Task: estimate the HSE06 on r2SCAN geometries result for a Zn atom (bonded to 3 O; to 4 O without the defect; 1.80 Å from the defect) at an O vacancy (charge +2; the missing O was bonded to 1 In, 1 Ga and 1 Zn; nearest metals Ga at 1.8 Å, Zn at 1.8 Å, In at 2.2 Å, Zn at 2.8 Å and Zn at 3.3 Å) in a-InGaZnO₄ at a low density of 5.53 g/cm³ (remark: such values missed their lab check; a learned potential made the glass).
Answer: quadrupole coupling C_Q of ⁶⁷Zn 56.0 MHz

Q: What does LAK on r2SCAN geometries give for a Zn atom (bonded to 4 O; to 5 O without the defect; 2.07 Å from the defect) at an O vacancy (charge 0; the missing O was bonded to 1 In and 3 Zn; nearest metals Zn at 1.7 Å, In at 1.9 Å, Zn at 2.1 Å, Zn at 2.4 Å and Zn at 3.2 Å) in amorphous InZnO_x (In/Zn = 1/3) (remark: such values missed their lab check; a learned potential made the glass; it may ionize in a larger cell; the sign means little, as η is near 1)?
A: The quadrupole coupling C_Q of ⁶⁷Zn is 25.1 MHz.

Q: What does DFT (r2SCAN) give for a Zn atom (bonded to 4 O; 3.04 Å from the defect) at interstitial H (charge -1; as H on metal; nearest metals In at 1.8 Å, In at 2.0 Å, In at 2.9 Å, Zn at 3.0 Å and Zn at 3.0 Å) in amorphous In-Ga-Zn oxide (In:Ga:Zn = 1:1:2) (remark: such values missed their lab check; a learned potential made the glass; usually not the lowest form at this charge; includes a lasting rearrangement of the glass)?
A: The quadrupole coupling C_Q of ⁶⁷Zn is 29.3 MHz and the field-gradient asymmetry η is 0.83.